Relaxed structures from a DFT study of an N vacancy near the interface of Si3N4 on the polar faces of Al0.25Ga0.75N

They can include metastable forms and reference structures, such as a clean host or a free molecule. Learned potentials proposed many of the starting structures, and made any amorphous part.

A reaction's end (Al20Ga55H23N145Si50, charge +1), relaxed in HSE06:
293
Lattice="11.4786 0 0 -0.4415 11.4701 0 -0.3003 -0.2072 23.7841" pbc="T T T"
H 7.279 10.309 0.014
N 10.196 1.2 0.472
N 0.027 6.619 0.562
N 9.17 4.405 0.68
N 6.988 1.974 0.789
N 3.836 2.712 0.822
N 0.748 3.515 0.841
N 6.085 5.022 0.762
N 2.115 8.893 0.85
N 10.556 9.675 0.83
N 4.297 11.075 0.757
N 1.631 0.411 0.946
N 3.092 5.802 0.947
N 8.3 7.368 0.916
N 5.236 8.038 0.913
N 7.465 10.414 1
Ga 8.734 2.492 1.253
Al 9.245 10.963 1.322
Ga 6.534 0.27 1.424
Ga 3.355 0.891 1.434
Al 0.403 1.67 1.364
Ga 5.688 3.184 1.402
Ga 10.945 4.856 1.414
Ga 7.828 5.57 1.449
Ga 1.787 7.045 1.392
Ga 10.129 7.858 1.354
Al 0.832 10.186 1.427
Ga 2.581 4.091 1.461
Al 4.754 6.264 1.456
Ga 6.979 8.625 1.548
Ga 3.893 9.327 1.494
N 9.219 10.931 3.236
N 0.352 1.749 3.274
N 8.785 2.509 3.253
N 10.957 4.838 3.318
N 10.094 7.835 3.303
N 0.853 10.071 3.331
N 6.519 0.198 3.367
N 3.487 0.95 3.378
N 5.657 3.314 3.355
N 2.57 4.049 3.404
N 7.819 5.541 3.368
N 4.817 6.322 3.373
N 1.726 7.104 3.377
N 3.89 9.317 3.418
N 6.941 8.606 3.452
Ga 1.681 0.44 3.922
Ga 10.091 1.235 3.945
Ga 6.99 2.005 3.932
Al 3.035 5.822 3.931
Ga 10.539 9.643 3.938
Ga 3.898 2.748 3.99
Ga 0.799 3.512 3.971
Ga 9.194 4.279 3.959
Al 6.08 5.05 3.977
Ga -0.041 6.601 4.001
Ga 8.321 7.335 3.986
Al 5.207 8.073 4.016
Al 2.132 8.849 4.001
Ga 7.445 10.428 3.972
Ga 4.337 11.137 4.036
N 1.687 0.452 5.892
N 10.089 1.219 5.895
N 6.98 1.949 5.901
N 3.887 2.742 5.93
N 0.768 3.536 5.923
N 9.243 4.292 5.905
N 6.098 5.035 5.861
N 2.99 5.835 5.854
N -0.04 6.551 5.948
N 8.325 7.352 5.919
N 5.182 8.121 5.894
N 2.155 8.844 5.901
N 10.527 9.643 5.887
N 7.413 10.447 5.922
N 4.36 11.121 5.985
Al 6.538 0.204 6.533
Ga 8.753 2.489 6.513
Ga 5.66 3.25 6.533
Ga 2.562 4.043 6.524
Al 10.975 4.793 6.526
Ga 7.863 5.55 6.501
Ga 4.765 6.313 6.518
Al 1.713 7.087 6.496
Ga 10.103 7.866 6.538
Ga 6.964 8.636 6.508
Al 3.885 9.356 6.526
Ga 9.201 10.909 6.545
Ga 3.445 0.955 6.564
Ga 0.378 1.728 6.557
Ga 0.823 10.138 6.551
N 6.526 0.205 8.437
N 10.984 4.782 8.423
N 7.816 5.544 8.436
N 1.716 7.087 8.387
N 3.909 9.32 8.418
N 3.413 0.99 8.526
N 0.41 1.69 8.527
N 8.749 2.491 8.455
N 5.623 3.273 8.49
N 2.604 3.998 8.485
N 4.816 6.308 8.478
N 10.093 7.9 8.48
N 6.932 8.616 8.452
N 0.835 10.181 8.524
N 9.2 10.906 8.497
Ga 9.189 4.3 9.022
Al 6.094 5.022 9.048
Ga -0.049 6.595 9.028
Ga 8.299 7.351 9.016
Al 5.209 8.082 9.033
Ga 10.081 1.227 9.105
Ga 6.972 1.987 9.088
Al 3.89 2.746 9.098
Ga 0.835 3.505 9.126
Ga 3.012 5.806 9.089
Ga 2.142 8.849 9.113
Ga 7.415 10.398 9.085
Ga 4.3 11.124 9.063
Al 1.708 0.444 9.167
Ga 10.547 9.684 9.187
N 9.187 4.302 10.946
N 6.111 4.989 10.942
N 8.322 7.37 10.928
N 5.189 8.079 10.925
N 10.066 1.289 11.049
N 3.895 2.749 10.999
N 2.953 5.832 11.039
N -0.03 6.636 10.959
N 7.417 10.397 11.049
N 4.251 11.036 11.007
N 1.678 0.441 11.096
N 7.03 1.965 11.062
N 0.812 3.487 11.127
N 2.158 8.798 11.089
N 10.539 9.745 11.209
Ga 10.958 4.853 11.511
Ga 6.453 0.153 11.588
Al 0.347 1.7 11.646
Al 8.779 2.567 11.566
Ga 5.662 3.214 11.621
Ga 7.846 5.601 11.564
Ga 4.772 6.263 11.556
Ga 10.076 7.893 11.595
Ga 6.961 8.584 11.569
Al 3.905 9.259 11.601
Ga 3.468 0.956 11.703
Al 1.661 7.059 11.68
Ga 9.117 11.024 11.743
Ga 2.6 4.043 11.765
Ga 0.915 10.109 11.861
H 0.258 1.5 13.234
H 3.73 1.109 13.296
N 6.081 -0.015 13.425
N 8.942 2.938 13.373
N 10.791 5.184 13.448
N 8.058 5.737 13.479
N 4.988 6.1 13.455
N 9.955 7.795 13.495
N 6.938 8.249 13.459
N 2.963 4.242 13.642
N 1.384 7.128 13.57
N 4.007 8.685 13.591
N 5.573 3.121 13.724
N 9.018 0.024 13.763
N 1.494 9.794 13.834
H 6.546 3.362 13.938
H -0.014 4.525 13.856
Si 9.144 4.551 13.915
Si 8.352 7.372 13.985
H 4.228 9.625 13.958
Si -0.24 6.828 14.087
Si 5.44 7.607 14.065
Si 4.561 4.634 14.194
H 0.459 2.632 14.28
Si 2.341 8.352 14.32
H 9.317 11.011 14.333
Si 5.592 1.319 14.448
Si 8.835 1.72 14.549
Si 6.973 11.19 14.454
N 0.58 3.343 15.015
N 7.255 1.376 15.131
Si 2.201 3.871 15.103
Si 0.786 10.47 15.163
N 1.554 0.642 15.491
N 10.546 10.703 15.485
N 9.217 4.317 15.586
N 3.385 2.703 15.699
N 8.401 7.762 15.706
N 4.662 0.401 15.795
N 10.098 1.842 15.753
N 5.587 7.699 15.777
N 6.689 10.168 15.758
N 4.713 4.832 15.928
N -0.399 6.788 15.85
Si 10.62 3.445 16
Si -0.093 0.818 16.128
N 2.75 8.102 16.103
Si 3.042 1.144 16.183
H 9.034 5.102 16.192
N 1.976 5.259 16.198
Si 6.999 8.557 16.275
Si 9.744 7.546 16.719
N 0.922 9.665 16.743
Si 5.328 10.766 16.729
Si 4.521 3.358 16.833
Si 4.336 8.196 16.833
H 6.377 2.037 16.881
Si 0.494 5.691 16.908
Si 3.481 5.466 17.006
Si 10.835 10.196 17.104
N -0.374 4.215 17.435
Si 1.652 8.392 17.525
N 5.673 2.354 17.554
H 2.736 10.578 17.609
H 6.872 6.032 17.7
N -0.214 0.302 17.843
N 2.495 1.467 17.778
N 10.067 8.913 17.799
N 9.451 6.401 17.939
N 6.837 0.1 18.007
N 3.501 4.078 18.046
N 4.012 6.794 17.953
N 7.055 8.769 17.998
H 3.24 10.763 18.126
H 1.957 0.736 18.217
N 0.736 6.923 18.258
H 8.758 2.242 18.65
Si 7.975 5.996 18.675
Si 7.362 10.363 18.722
Si 2.67 2.807 18.792
Si 10.13 3.951 18.902
Si 5.904 1.284 18.968
N 9.712 2.273 18.993
Si 10.645 6.624 19.152
Si 10.359 0.716 19.286
N 8.424 4.455 19.255
N 2.037 8.774 19.253
N 8.952 10.713 19.384
Si 10.065 9.336 19.52
Si 4.299 6.291 19.643
Si 6.512 8.135 19.567
N 4.972 -0.064 19.777
N 1.306 3.063 19.846
N -0.393 5.117 19.819
N 3.829 2.317 19.943
N 5.447 4.921 20.003
Si 1.667 7.275 20.037
N 7.534 6.891 20.095
N 4.899 7.939 20.111
N 6.414 2.49 20.188
N 2.584 5.853 20.19
N 9.957 7.786 20.174
N 6.64 9.762 20.167
N 2.14 0.34 20.34
Si 7.137 4.049 20.301
N -0.044 9.918 20.446
Si 1.701 10.09 20.418
Si 1.167 4.669 20.507
Si 3.775 0.756 20.627
Si 4.914 3.38 20.591
Si 4.792 9.75 20.657
Si 1.133 1.615 20.911
H -0.389 10.753 20.939
N 10.996 0.946 21.003
Si 8.727 7.377 21.316
H 0.178 8.258 21.438
N 0.709 7.388 21.519
N 3.136 9.892 21.495
Si 7.275 10.104 21.762
N 8.374 0.286 22.024
N 7.35 4.317 22.035
N 8.239 8.762 22.144
N 4.518 3.645 22.246
N 0.753 4.829 22.193
N 9.554 6.018 22.2
N 5.532 10.156 22.246
N 4.074 0.947 22.304
H 7.575 0.822 22.38
Si 9.812 1.255 22.392
N 1.676 2.306 22.394
N 10.111 3.037 22.375
H 5.474 6.135 22.385
Si -0.186 6.225 22.555
Si 8.956 4.396 22.698
Si 5.765 4.747 22.797
Si 4.048 10.836 22.797
Si 3.432 2.416 22.889
Si 0.367 3.342 22.908
H 1.88 8.67 23.615
H 10.202 9.448 23.593
H 7.949 7.314 23.691
H 4.966 7.878 23.678

A reaction's end (Al20Ga55H23N145Si50, charge +1), relaxed in HSE06:
293
Lattice="11.4786 0 0 -0.4415 11.4701 0 -0.3003 -0.2072 23.7841" pbc="T T T"
H 7.272 10.309 0.031
N 10.204 1.188 0.485
N 0.042 6.613 0.53
N 9.176 4.391 0.684
N 6.996 1.964 0.799
N 3.84 2.696 0.834
N 0.758 3.506 0.837
N 6.089 5.011 0.768
N 2.125 8.888 0.849
N 10.566 9.669 0.828
N 4.308 11.061 0.784
N 8.307 7.36 0.919
N 5.246 8.029 0.92
N 1.64 0.405 0.961
N 3.103 5.793 0.958
N 7.471 10.409 1.013
Ga 8.747 2.486 1.252
Ga 10.143 7.845 1.331
Al 9.254 10.956 1.321
Ga 6.542 0.263 1.437
Ga 3.364 0.88 1.446
Al 0.41 1.666 1.365
Ga 5.692 3.175 1.403
Ga 10.957 4.858 1.394
Ga 7.837 5.563 1.442
Ga 1.789 7.037 1.372
Al 0.84 10.178 1.426
Ga 2.585 4.082 1.457
Al 4.764 6.257 1.457
Ga 6.99 8.617 1.549
Ga 3.901 9.313 1.504
N 9.228 10.931 3.237
N 0.36 1.752 3.278
N 8.793 2.511 3.256
N 10.966 4.841 3.306
N 10.104 7.834 3.292
N 0.862 10.071 3.333
N 6.528 0.2 3.381
N 3.495 0.95 3.391
N 5.663 3.316 3.359
N 2.577 4.049 3.405
N 7.827 5.542 3.365
N 4.826 6.324 3.375
N 1.733 7.107 3.369
N 3.898 9.315 3.427
N 6.95 8.607 3.456
Ga 1.686 0.441 3.917
Ga 10.098 1.237 3.938
Ga 7 2.01 3.929
Ga 9.205 4.285 3.948
Al 3.041 5.826 3.918
Ga 10.546 9.64 3.929
Ga 3.904 2.752 3.989
Ga 0.803 3.519 3.963
Al 6.09 5.054 3.973
Ga -0.033 6.603 3.991
Ga 8.333 7.336 3.977
Al 5.217 8.073 4.015
Al 2.138 8.847 3.996
Ga 7.456 10.428 3.969
Ga 4.345 11.137 4.037
N 2.998 5.847 5.847
N 1.692 0.462 5.895
N 10.096 1.23 5.889
N 6.988 1.963 5.901
N 3.893 2.755 5.935
N 0.772 3.551 5.92
N 9.252 4.307 5.899
N 6.108 5.048 5.859
N -0.033 6.562 5.942
N 8.336 7.362 5.913
N 5.193 8.13 5.894
N 2.162 8.852 5.898
N 10.534 9.651 5.881
N 7.424 10.455 5.921
N 4.367 11.131 5.992
Al 6.552 0.216 6.519
Ga 0.381 1.745 6.544
Ga 8.765 2.507 6.501
Ga 5.67 3.267 6.522
Ga 2.564 4.061 6.514
Al 10.98 4.809 6.524
Ga 7.874 5.562 6.497
Ga 4.772 6.323 6.512
Al 1.718 7.096 6.49
Ga 10.112 7.874 6.534
Ga 6.977 8.643 6.499
Al 3.892 9.361 6.514
Ga 0.828 10.143 6.538
Ga 9.213 10.92 6.535
Ga 3.45 0.968 6.552
N 6.541 0.226 8.426
N 8.76 2.519 8.442
N 10.986 4.806 8.425
N 7.825 5.565 8.436
N 1.72 7.104 8.383
N 6.944 8.632 8.445
N 3.917 9.33 8.408
N 3.419 1.01 8.534
N 0.41 1.717 8.517
N 5.631 3.302 8.483
N 2.605 4.026 8.48
N 4.821 6.326 8.475
N 10.102 7.918 8.478
N 0.84 10.193 8.514
N 9.215 10.928 8.489
Ga 9.194 4.323 9.032
Al 6.105 5.053 9.046
Ga -0.042 6.616 9.037
Ga 8.312 7.369 9.02
Al 5.223 8.097 9.025
Ga 4.32 11.128 9.012
Al 1.691 0.459 9.124
Ga 10.082 1.253 9.098
Ga 6.987 2.018 9.061
Al 3.897 2.785 9.065
Ga 0.836 3.533 9.122
Ga 3.018 5.833 9.091
Ga 2.148 8.862 9.106
Ga 7.434 10.412 9.063
Ga 10.552 9.699 9.185
N 6.118 5.028 10.944
N 8.336 7.4 10.932
N 5.206 8.106 10.917
N 10.069 1.328 11.041
N 7.042 2.007 11.025
N 3.899 2.783 10.986
N 9.184 4.331 10.961
N 2.961 5.864 11.045
N -0.021 6.664 10.967
N 7.436 10.424 11.024
N 4.269 11.055 10.978
N 1.671 0.464 11.07
N 0.814 3.519 11.124
N 2.171 8.819 11.077
N 10.549 9.774 11.205
Ga 3.467 0.972 11.439
Ga 6.489 0.195 11.515
Ga 10.954 4.888 11.531
Al 0.344 1.737 11.636
Al 8.78 2.598 11.586
Ga 5.684 3.255 11.596
Ga 7.855 5.643 11.591
Ga 4.779 6.298 11.569
Ga 10.086 7.92 11.62
Ga 6.978 8.617 11.565
Al 3.916 9.272 11.598
Al 1.663 7.09 11.705
Ga 9.131 11.06 11.739
Ga 2.587 4.086 11.769
Ga 0.925 10.118 11.858
H 0.272 1.52 13.218
N 6.109 0.111 13.346
H 3.793 1.196 13.298
N 8.885 2.963 13.407
N 10.765 5.22 13.455
N 8.05 5.804 13.508
N 5.002 6.14 13.477
N 9.97 7.839 13.517
N 6.954 8.334 13.462
N 2.951 4.297 13.641
N 1.388 7.177 13.601
N 4.031 8.731 13.552
N 9.004 0.082 13.713
N 5.511 3.106 13.658
N 1.516 9.859 13.783
H -0.05 4.552 13.873
Si 9.114 4.592 13.945
H 6.487 3.212 13.952
Si 8.364 7.447 14.031
H 4.245 9.645 13.978
Si 5.114 1.283 14.13
Si -0.241 6.856 14.136
Si 5.466 7.663 14.065
Si 4.561 4.654 14.178
H 0.436 2.67 14.284
Si 2.369 8.412 14.331
H 9.271 11.046 14.321
Si 6.954 11.24 14.392
Si 8.872 1.74 14.594
N 0.546 3.416 14.981
Si 2.154 3.932 15.095
Si 0.711 10.502 15.085
N 7.339 1.357 15.278
N 1.51 0.665 15.449
N 10.481 10.729 15.459
N 3.275 2.69 15.644
N 9.192 4.331 15.611
N 4.696 0.577 15.686
N 8.402 7.887 15.73
N 10.131 1.876 15.772
N 5.653 7.789 15.766
N 6.718 10.394 15.828
N 4.726 4.741 15.916
N -0.435 6.76 15.88
Si 10.622 3.489 16.017
Si 3.011 1.117 16.134
N 2.893 8.278 16.055
Si -0.112 0.808 16.159
H 9.043 5.118 16.227
N 1.972 5.27 16.259
Si 6.995 8.755 16.289
Si 6.432 0.558 16.536
N 0.869 9.638 16.586
Si 4.496 3.222 16.727
Si 9.728 7.543 16.757
Si 4.37 7.906 16.852
Si 0.488 5.753 17.007
Si 3.479 5.303 17.059
Si 10.828 10.149 17.064
N 5.743 2.173 17.442
Si 2.245 9.238 17.424
N 11.088 4.203 17.468
H 6.553 2.787 17.573
H 3.056 10.46 17.561
H 6.792 6.04 17.694
H 4.547 9.063 17.746
N -0.206 0.253 17.845
N 2.617 1.321 17.782
N 10.073 8.898 17.813
N 9.382 6.371 17.946
N 4.081 6.593 17.944
N 3.554 3.894 18.013
N 7.059 8.835 18.012
N 7.094 0.309 18.165
H 2.2 0.533 18.25
N 0.576 6.751 18.434
H 8.738 2.091 18.647
Si 7.91 5.965 18.651
Si 2.698 2.676 18.802
Si 7.417 10.37 18.781
Si 10.066 3.869 18.901
N 9.68 2.192 19.007
Si 5.939 1.209 19.131
N 8.333 4.392 19.191
Si 10.553 6.482 19.226
N 2.076 8.812 19.182
Si 10.38 0.657 19.306
N 9 10.654 19.449
Si 6.508 8.13 19.549
Si 10.098 9.267 19.525
Si 4.27 6.256 19.67
N 5.006 -0.129 19.811
N 1.336 3.001 19.829
Si 1.582 7.234 19.789
N 10.936 4.951 19.928
N 3.855 2.228 19.968
N 5.415 4.886 20.029
N 2.554 5.826 20.099
N 7.49 6.85 20.089
N 4.895 7.911 20.102
N 6.394 2.496 20.208
N 9.903 7.733 20.187
N 6.649 9.745 20.193
N 2.148 0.284 20.349
Si 7.102 4.062 20.321
Si 1.714 10.024 20.43
Si 1.129 4.627 20.468
N -0.024 9.85 20.472
Si 4.882 3.351 20.615
Si 3.782 0.669 20.664
Si 4.796 9.688 20.688
Si 1.146 1.57 20.916
N 11.013 0.91 21.02
H -0.38 10.669 20.978
Si 8.69 7.339 21.326
N 0.706 7.328 21.407
H 0.166 8.193 21.363
N 3.15 9.872 21.518
Si 7.277 10.061 21.791
N 7.343 4.309 22.046
N 8.382 0.248 22.053
N 0.777 4.798 22.179
N 9.544 5.993 22.212
N 8.201 8.702 22.187
N 4.083 0.911 22.332
N 4.503 3.619 22.265
N 5.536 10.108 22.278
Si 9.823 1.23 22.397
N 1.681 2.27 22.4
N 10.111 3.008 22.39
H 5.448 6.114 22.389
H 7.598 0.769 22.461
Si -0.166 6.208 22.495
Si 8.962 4.378 22.699
Si 5.754 4.731 22.803
Si 4.061 10.802 22.825
Si 3.427 2.382 22.901
Si 0.374 3.322 22.899
H 1.893 8.67 23.613
H 10.223 9.445 23.59
H 7.952 7.325 23.695
H 4.976 7.876 23.685
